Calculated properties

Task: estimate the DFT-PBEsol result for delafossite AlAgO2 (R-3m) (uniaxially strained by -3.6% along [0001], zero transverse strain).
Answer: lowest Γ-point phonon frequency excluding acoustic modes (imaginary reported as negative) 92.14 cm⁻¹

Measurements on Bi2Se3 (R-3m) find an electron mass of 0.155 m_e.
Task: estimate the PBE+D3(BJ) result for Bi2Se3 (Pnma).
Answer: conduction-band effective mass 0.26 mₑ

Q: What does MACE-MPA-0 (machine-learned potential) give for Ni3Co4Fe (P-4m2)?
A: The lowest Γ-point phonon frequency excluding acoustic modes (imaginary reported as negative) is 146.5 cm⁻¹.

Q: What does DFT-PBEsol give for SnSiO4 (F-43m) (at 0.5 GPa)?
A: The cell volume per atom is 22.4 Å³/atom.

Q: What does PBE+U give for VCa2Na3O6 (Fddd)?
A: The cell volume per atom is 12.5 Å³/atom.

Q: What does DFT-PBEsol give for CrV3 (Fm-3m)?
A: The cell volume per atom is 12.4 Å³/atom.

Q: What does PBE+D3(BJ) give for NbTa2Te6 (Cm) (+1.5% (100) biaxial strain)?
A: The cell length a is 14.35 Å, the cell length b is 3.653 Å, the unit cell dimension c is 9.343 Å, the volumetric mass density is 8.841 g/cm3, the mean nearest-neighbour distance is 2.742 Å and the shortest Nb–X distance (X in the first shell) is 2.672 Å.

Task: estimate the PET-OMAD-S (machine-learned potential) result for TiSi (Cmmm) (-3% [001] uniaxial strain) (remark: without LO-TO splitting).
Answer: highest phonon wavenumber at q = 0 (without LO–TO splitting) 389 cm⁻¹

Task: estimate the DFT-PBEsol result for L12 Co3Ti (Pm-3m).
Answer: lowest Γ-point phonon frequency excluding acoustic modes (imaginary reported as negative) 190.1 cm⁻¹

Task: estimate the DFT-PBE result for ideal beta-cristobalite GeO2 (at p = 1.5 GPa) (remark: doubtful).
Answer: harmonic average of the effective mass of holes over crystal directions 1.953 mₑ

Q: What does PBE+D2 give for Ga4AsP3 (P-43m)?
A: The calculated lowest direct bandgap is 1.276 eV.

Q: What does PET-MAD-S 1.6 (machine-learned potential) give for Mg5S3Se2 (R3m)?
A: The cell volume per atom is 24.1 Å³/atom.